An O atom (bonded to 3 Ti of the surface) of adsorbed atomic O on TiN(111), with a full layer of O in the places of the next N, and H on one O in three (coverage 1.08 per nm²) was studied in RPBE ΔSCF on r2SCAN+rVV10 geometries (remark: not checked against measurements; an idealized termination; a bond of the surface opens), where its ΔBE(O 1s) vs. O bonded to 2 H in gas-phase H₂O, after adding the work function Φ of the adsorbate-free surface equals -5.99 eV.

Within ωB97M-V//r2SCAN+rVV10, N₂O/Si(100)-(2×1)-Cl (one Cl bonded to each dimer atom) (coverage 0.85 per nm², reacted: split into N2 (unbound) and O (on Si), 1 N-O bond opened) (remark: not checked against measurements; other products may be lower) is found to have a reactive adsorption energy from the gas (negative if exothermic) of -5.49 eV.

Within scalar-relativistic r2SCAN, the oxygen–hafnium neutral-atom pair in isolation (sign convention: + for a positive Hf end, state: lowest found) is found to have a μ at 0.5 Å separation of -0.52 D, a μ at 0.6 Å separation of 0.22 D, a μ at 0.7 Å separation of 0.56 D, a μ at 0.8 Å separation of 0.66 D, a μ at 0.9 Å separation of -3.69 D and a μ at 1 Å separation of -2.87 D.

an isolated pair of neutral Sr and La atoms (lowest electronic state found) was studied in scalar-relativistic r2SCAN, where its highest occupied one-electron energy level at an internuclear separation of 1.4 Å equals -3.52 eV, its highest occupied one-electron energy level at an internuclear separation of 1.5 Å equals -3.26 eV, its highest occupied one-electron energy level at an internuclear separation of 1.6 Å equals -3.21 eV, its highest occupied one-electron energy level at an internuclear separation of 1.8 Å equals -2.79 eV, its highest occupied one-electron energy level at an internuclear separation of 2 Å equals -2.47 eV and its highest occupied one-electron energy level at an internuclear separation of 2.2 Å equals -2.44 eV.

Within r2SCAN meta-GGA, an O atom (bonded to 2 Ga and 1 Zn; 3.37 Å from the defect) at an O vacancy holding one H (charge +1; as H on metal; the missing O was bonded to 1 In and 2 Ga; nearest metals Ga at 1.9 Å, In at 2.0 Å, Ga at 2.9 Å, In at 3.1 Å and Zn at 3.3 Å) in amorphous In-Ga-Zn oxide (In:Ga:Zn = 1:2:1) (remark: not checked against measurements; a learned potential made the glass; includes a lasting rearrangement of the glass; without the cell's charged background, about 0.2 eV higher per unit of positive charge; with the core hole its sign may differ) is found to have an initial-state oxygen 1s core-electron binding energy minus its mean value in the film without defects of 0.06 eV and an initial-state O 1s core-level binding energy shift relative to the same atom in the defect-free structure of -0.06 eV.

Within r2SCAN meta-GGA, a nearest-neighbor Vac(O)–Hᵢ pair in magnesia (MgO) (Fm3̄m) (charge +1, Oh symmetry) (remark: the H fills the vacancy) is found to have an interatomic distance d_H–Mg from the defect H, averaged over 6 adjacent Mg atoms of 2.201 Å and a net spin magnetic moment of 0 Bohr magnetons.

Within CCSD(T)//ωB97X-D3(BJ), the gas-phase dissociative electron attachment e⁻ + MnCl(CO) → Mn(CO)⁻ + Cl (remark: not checked against measurements; spin-contaminated) is found to have a reaction threshold energy from thermochemistry at 0 K of 3.70 eV.

the (433) twin boundary in C11b-structured MoSi₂ was studied in DFT (PBEsol) (remark: not checked against measurements), where its work of separation equals 3.46 J m-2.

Within RPBE//r2SCAN+rVV10, the etch reaction AlF3(s) + NH3(g) → AlF3(NH3)(g) of AlF₃ bulk phase (R-3c) (remark: only r2SCAN+rVV10 has a lab check's verdict) is found to have an energy change of the overall reaction per etched atom of 0.32 eV.

Within ωB97X-D3(BJ), gaseous FeCl (name: iron monochloride) (remark: a ground state's spin is unsure) is found to have an internuclear separation R(Fe–Cl) of 2.181 Å.

Within transition-state theory on optB88-vdW//r2SCAN+rVV10, the reaction Mo(PhEt)2 → C16H19Mo* + H* (by C-H scission; Mo(PhEt)2 = bis(ethylbenzene)molybdenum) at a full inhibitor layer of butylphosphonic acid (bound by BuPO3H2 → PC4H10O3* + ½ H2; 5.9 per nm²), less one molecule per cell, on bare Mo(110) (1.54 nm² cell, gas at 10 Pa) (remark: not checked against measurements; a structure isn't fully relaxed; from a constrained structure, not a true saddle; the final products' energy is unknown; the reference layer relaxed to a lower form; with estimated vibrations) is found to have a log10 of the net rate per site in s⁻¹ at 150 °C, ignoring competing reactions of -51.1, a log10 of the net rate per site in s⁻¹ at 250 °C, ignoring competing reactions of -41.8 and a log10 of the net rate per site in s⁻¹ at 350 °C, ignoring competing reactions of -35.4.

Within HISS, Mg(Ga) in β-gallia (Ga site in a shell of 6 O, mean radius 2.00 Å, charge states +1 and 0 with net moments of 2 μB and 1 μB respectively, the 0 state being metastable) (remark: such values missed their lab check) is found to have a vertical emission energy for radiative electron capture at charge state +1 of 3.09 eV.

Within DFT-LDA, polar orthorhombic (Pca21) HfO2 with Y on 12.5% of the cation sites and compensating vacancies on 3.12% of the O sites ((111) film at 0% biaxial strain, one quasi-random Hf28Y4O62 cell) (remark: not checked against measurements) is found to have a lattice parameter a of 5.181 Å, a b lattice parameter of 5.023 Å and a cell parameter c of 5.069 Å.

Within scalar-relativistic r2SCAN, the carbon–neon neutral-atom pair in isolation (minimum-energy electronic state among those found) is found to have an energy of the next electron configuration found above the lowest at 0.25 Å separation of 0.96 eV, an energy of the next electron configuration found above the lowest at 0.3 Å separation of 0.51 eV, an energy of the next electron configuration found above the lowest at 0.35 Å separation of 0.64 eV, an energy of the next electron configuration found above the lowest at 0.4 Å separation of 0.70 eV, an energy of the next electron configuration found above the lowest at 0.45 Å separation of 0.82 eV and an energy of the next electron configuration found above the lowest at 0.5 Å separation of 0.64 eV.

Within HSE06 on r2SCAN geometries, an In atom (bonded to 5 O; 3.47 Å from the defect) at an O vacancy (charge 0; the missing O was bonded to 2 Ga and 1 Zn; nearest metals Ga at 1.1 Å, Zn at 2.1 Å, Ga at 2.8 Å, Ga at 3.0 Å and Ga at 3.2 Å) in InGaZnO₄ in the amorphous state (remark: such values missed their lab check, which had only other elements; a learned potential made the glass) is found to have a ¹¹⁵In quadrupole coupling C_Q (eQV_zz/h) of -151 MHz.

An O atom (bonded to 4 Zn; to 3 Zn without the defect; 2.82 Å from the defect) at an O vacancy holding one H (charge -1; as H on metal; the missing O was bonded to 1 In and 3 Zn; nearest metals Zn at 1.6 Å, Zn at 1.8 Å, In at 2.0 Å, Zn at 2.1 Å and Zn at 3.5 Å) in a-In–Ga–Zn–O with cation ratio In:Ga:Zn = 1:1:4 was studied in LAK on r2SCAN geometries (remark: such values missed their lab check; a learned potential made the glass; it may ionize in a larger cell; metals trap two of the electrons, and in HSE06 such forms are almost never as stable as charge +1), where its nuclear quadrupole coupling constant C_Q of ¹⁷O equals 2.20 MHz.